{"formula": "TiN(001)/monoclinic ZrO2(010)/TiN(001) capacitor with excess oxygen (5.5 atoms/nm²)", "case": "Zr atom (bonded to 8 O at 2.10 to 2.53 Å; bonded to the added O; 2.9 Å into the monoclinic ZrO2(010) from the electrode's outer plane) at interstitial O (2.5 Å into the monoclinic ZrO2(010) from the electrode's outer plane) in a stack", "xc": "LAK ΔSCF on r2SCAN geometries", "remark": "atoms' shifts narrowly missed their lab check; one small model of the interface; includes a wider rearrangement of the stack; atoms move off their sites; a final state screened by an electron from the metal, up to 1 eV under the poorly screened one; the oxide's binding energies are probably too high", "difference of the Zr 3d binding energy from that of gaseous ZrF4 (the solid's counted from the Fermi level, and the gas's from the vacuum level) [eV]": -8.65}